First-principles data

Crystal & Symmetry & Theory & Remark & Elastic constant (C11) [GPa] & Elastic constant (C12) [GPa] & Elastic constant (C13) [GPa] & Elastic constant (C22) [GPa] & Elastic constant (C23) [GPa] & Elastic constant (C33) [GPa] \\
\hline
lanthanum silver silicide (La$_{3}$Ag$_{2}$Si$_{4}$) & C2/m & r2SCAN meta-GGA & - & 142 & 55.8 & 49.2 & 149 & 58.1 & 156 \\
In3SnSe6 & P21/m & r2SCAN+rVV10 & elastically unstable & 51.3 & 19.3 & 15.8 & 109 & 21.6 & 40.3 \\